IrB₃ (P6̄m2, No. 187), neutral vacancy on the boron sublattice (V_B) (4-fold site), supercell size: 72 atoms by r²SCAN -> D(E) averaged from about 0.4 eV below to about 0.4 eV above E_F 0.416 states/eV per atom
SrAuCuSi₂ (I4̄m2, No. 119), zinc on the copper site (Zn_Cu), substituted fraction x = 1/5 by rMS-RPBEl -> D(E) averaged from about 0.4 eV below to about 0.4 eV above E_F 0.296 states/eV per atom
LaTiGe₃ (P6₃/mmc, No. 194), neutral interstitial boron atom (Bᵢ), supercell size: 30 atoms by HSE -> D(E) averaged from about 0.4 eV below to about 0.4 eV above E_F 0.302 states/eV per atom
Lu₂FeS₄ (Fd3̄m, No. 227), gold on the iron site (Au_Fe), substituted fraction x = 1/4 by HSE -> D(E) averaged from about 0.4 eV below to about 0.4 eV above E_F 0.009 states/eV per atom, total magnetization of the cell 13 μB, highest spin magnetic moment among all atomic sites 3.973 μB
fluorite-type PtSn₂ (Fm3̄m, No. 225) by BEEF-vdW -> D(E) averaged from about 0.4 eV below to about 0.4 eV above E_F 0.404 states/eV per atom
Si₅C (P3̄m1, No. 164), boron on the carbon site (B_C), substituted fraction x = 1/6 by r²SCAN -> D(E) averaged from about 0.4 eV below to about 0.4 eV above E_F 0.086 states/eV per atom
ordered Ge₂.₅Si₂.₅C (P1, No. 1), arsenic on the silicon site (As_Si) (site 5 of 5), substituted fraction x = 1/10 by rev-vdW-DF2 -> D(E) averaged from about 0.4 eV below to about 0.4 eV above E_F 0.191 states/eV per atom
La₂AgAuGa₄ (Amm2, No. 38) by r2SCAN+SOC -> D(E) averaged from about 0.4 eV below to about 0.4 eV above E_F 0.358 states/eV per atom